At the r²SCAN on r²SCAN+rVV10 geometries level, a Cl atom (in AlCl; bonded to Al) of reacted AlCl (turned into AlClHO (with OH from the slab, on O and Si)) on OH-terminated α-cristobalite SiO2(101) bearing 4.9 single Si–OH groups per square nanometer (coverage = 0.61/nm2) (remark: other products may be lower) shows a Q_Bader of Cl (ground state) of -0.81 e, a net Bader charge of the core-ionized chlorine atom, core-hole charge included of 0.02 e and a gain in QTAIM electron population of the adsorbate due to the core hole (exaggerates the charge transfer) of 0.24.

According to DD-PBE0 on HSE06 geometries, the F_i–Al_Ga pair in InGaZnO4 (indium gallium zinc oxide) (No. 10) (Ga and Zn ordered in rows, charge 0, spin 1/2, about C1 symmetry, nucleus: F with 1 Al at 1.78 Å and 2 Zn at 1.97 to 2.13 Å, part of the defect, 2.18 Å from the atom with the most spin) has a Fermi contact hyperfine constant for ¹⁹F of 77.1 MHz, an anisotropic ¹⁹F hyperfine constant b (A∥ = a + 2b) of 89.2 MHz and a spin-up minus spin-down electron count in the atom's Voronoi cell of 0.040 electrons.

At the r2SCAN meta-GGA level, interstitial H next to interstitial N in monoclinic HfO2 (P21/c) (net spin 1 μB at charge -1 and 0 μB at charge -2, in a metastable form at charge -2) (remark: one charge is never the lowest (negative U); the same atoms are lower as another defect) shows a configuration coordinate displacement ΔQ for the -1/-2 transition of 3.89 amu^½ Å and a maximum atomic displacement between charge states -1 and -2 of 0.29 angstrom.

According to HSE06-D3(BJ)//r²SCAN+rVV10, tetrakis(dimethylamido)molybdenum adsorbed on a full inhibitor layer of acetylacetone (enol) (bound by Hacac + OH* → C5H7O2* + H2O; 3.6 per nm²) on amorphous Al2O3 with 7.2 OH per 100 Å² of surface (cell footprint 1.11 nm²) (remark: not checked against measurements; one patch of a glass that a learned potential made; the slab has a lower form) has an adsorption energy of the intact molecule, negative when bound of -0.69 eV.

At the ωB97X-D3(BJ) level, the gas-phase reaction RuO4 + Si(NH2)(OSiH3)3 → RuO3(OSi(OSiH3)3)(NH2) (second reactant: a molecular model of an amino group on oxide; surface modeled: silicon oxynitride) (remark: a species has a lower, rearranged form) shows a d(Si–N) of the broken bond in the product of 3.92 angstrom, a Mayer's bond order for the ruptured silicon-nitrogen bond in the reaction product of 0.00, a r_Ru–N (new bond, product geometry) of 1.91 angstrom, a Mayer bond index for the Ru-N bond formed in the product of 1.16, a r_Si–O (new bond, product geometry) of 1.63 angstrom and a Mayer bond index for the Si-O bond formed in the product of 1.14.

At the DFT (PBEsol) level, layered hexagonal (held flat) AlN with Zn on 8.33% of the cation sites and Si on 8.33% of the cation sites (clamped to the wurtzite phase's (0001) plane at +3% biaxial strain, one quasi-random Al40Zn4Si4N48 cell) (remark: not checked against measurements) shows a lattice constant a of 3.202 angstrom and a c-axis lattice parameter of 4.307 angstrom.

At the transition-state theory on ωB97M(2)//PBE0-D3(BJ) level, the gas-phase reaction WOBr4 + H2 → W(O)HBr3 + HBr (remark: not checked against measurements) shows a lg(k′/s⁻¹) at 200 °C and 100 Pa coreactant partial pressure, pseudo-first-order of -8.2, a lg(k′/s⁻¹) at 300 °C and 100 Pa coreactant partial pressure, pseudo-first-order of -6.1 and a lg(k′/s⁻¹) at 400 °C and 100 Pa coreactant partial pressure, pseudo-first-order of -4.6.

At the rev-vdW-DF2 level, an ethylcyclopentadienyl (EtCp) adlayer on Ir(211) (1.09 nm² of surface per periodic cell) (remark: not checked against measurements; a forced packing, past saturation) shows an average formation energy per adsorbate with respect to CH4 and H2 gases, 3.7 adsorbates/nm² of 5.37 eV.

At the binary-encounter-Bethe (BEB) theory on Hartree-Fock orbitals with an ωB97M-V threshold level, gaseous MgH(NEtMe) (name: (ethylmethylamido)hydridomagnesium) (remark: not checked against measurements) shows a peak total electron-impact ionisation cross-section of 14.0 Å² and an electron energy at the peak of the ionisation cross section of 68 eV.

At the r2SCAN meta-GGA level, a Zn atom (with a share of the trapped electrons; neighbours O at 1.94, 1.97 and 2.19 Å; nearest metal Ga at 2.37 Å; 2.88 Å from the defect) at interstitial H (charge -1; as a hydroxyl; nearest metals Ga at 2.4 Å, Ga at 2.4 Å, Ga at 2.4 Å, Ga at 2.5 Å and Ga at 2.8 Å) in a-InGaZnO (In:Ga:Zn = 1:4:1) (remark: a learned potential made the glass; it may ionize in a larger cell; metals trap two of the electrons, and in HSE06 such forms are almost never as stable as charge +1) shows a change in s-orbital occupation in the atomic sphere relative to the same atom in the defect-free structure of 0.11.

According to transition-state theory on r²SCAN+rVV10, the reaction Hf(MeCp)2Me(OMe) → Hf(MeCp)2(OMe)* + Me* (Hf(MeCp)2Me(OMe) = methoxo(methyl)bis(methylcyclopentadienyl)hafnium) at a full inhibitor layer of acetylacetone (enol) (bound by Hacac → C5H7O2* + ½ H2; 2.7 per nm²) on bare tungsten(110) (1.48 nm² slab cell, gas phase at 10 Pa) (remark: not checked against measurements; a higher saddle may lie on the way; from a constrained structure, not a true saddle; the inhibitors move aside, over an unknown barrier; the product can fall back, so it assumes a further step that takes 1 s; with estimated vibrations) has a log10 of the net rate per site in s⁻¹ at 150 °C, for this reaction in the absence of competing ones of -28.9, a log10 of the net rate per site in s⁻¹ at 250 °C, for this reaction in the absence of competing ones of -25.6 and a log10 of the net rate per site in s⁻¹ at 350 °C, for this reaction in the absence of competing ones of -24.2.

According to r2SCAN meta-GGA, Si_N in NbN (niobium mononitride) (No. 187) (remark: not checked against measurements) has a defect formation energy of dissolved Si, chemical potentials set by bulk Si and N2 of 5.88 eV.